First-principles data

When an In atom (bonded to 4 O; 3.56 Å from the defect) at interstitial H (charge -1; as a hydroxyl; nearest metals Zn at 2.4 Å, Zn at 2.5 Å, In at 2.7 Å, Zn at 2.9 Å and Zn at 3.3 Å) in amorphous In-Ga-Zn oxide (In:Ga:Zn = 5:1:6) is calculated with LAK on r2SCAN geometries (remark: such values missed their lab check, which had only other elements; a learned potential made the glass; it may ionize in a larger cell; metals trap two of the electrons, and in HSE06 such forms are almost never as stable as charge +1), the ¹¹⁵In C_Q is 135 MHz.

When the 5-cation-layer free-standing (111) slab of cubic P-43m ZrO2 (H2O adsorbed on both faces, 4 per 45 Å² on each) is calculated with r2SCAN+rVV10 (remark: not checked against measurements; the film left that phase as it relaxed, and what it became depends on the search; some molecules are loosely bound and turn easily; sensitive to the arrangement of H), the mean length of the bonds from μ_2-OH to cations on the higher-vacuum-level face is 2.16 Å, the avg. Bader charge of 2-fold cation-coordinated OH on the slab face with higher E_vac is -0.70 e, the mean Bader charge of H2O bound to no cations (at the face with the higher vacuum level) is 0.00 e, the average bond length d of H2O with 1 cation neighbor on the higher-vacuum-level side is 2.38 Å and the avg. Bader charge of 1-fold cation-coordinated H2O on the slab face with higher E_vac is 0.01 e.

When the gas-phase dissociation Ru(MeCp)(dmpd) → Ru(dmpd) + MeCp (dmpd: 2,4-dimethylpentadienyl) is calculated with PBE0-D3(BJ)//ωB97X-D3(BJ) (remark: not checked against measurements), the bond cleavage energy at 0 K is 5.22 eV.

We ran r2SCAN+rVV10 on rescaled rev-vdW-DF2 geometries on Ru in place of one Si atom in the top plane of the Mo/Si-terminated tetragonal MoSi2(110) surface (remark: the same calculation in rev-vdW-DF2 missed its lab check on pure metals) and found that its substitutional formation energy E_form (Ru supplied by solid ruthenium, Si removed to solid silicon) is 0.27 eV and its E_seg (vs. equivalent site 4.5 Å deep, negative when this site is preferred) is -3.19 eV.